When Ag1 Cl3 F3 Te1 (space group Fmm2, orthorhombic) is calculated with PET-MAD-S 1.6 (machine-learned potential) (remark: doubtful: the cell and its end members may not have kept one structure), the excess enthalpy over a mechanical mixture of Fm$\bar{3}$m AgTeF$_{6}$ and Fm$\bar{3}$m AgTeCl$_{6}$ is 0.035 meV atom⁻¹.